Computed values

Formula & Case & Theory & Remark & Classical capture barrier from the configuration-coordinate curves (hole capture at charge -3) [eV] \\
\hline
m-hafnium(IV) oxide & calcium atom occupying a hafnium lattice site complexed with a hydrogen interstitial defect, N↑ − N↓ equivalent to 1 μB at q = -2 and 0 μB at q = -3, higher-lying local minimum at q = -2 & HSE & one charge is never the lowest (negative U); the pair isn't bound at some charges; the host also self-traps holes; from an extrapolated curve; such barriers missed their lab check, and real ones can be far lower & 0.56 \\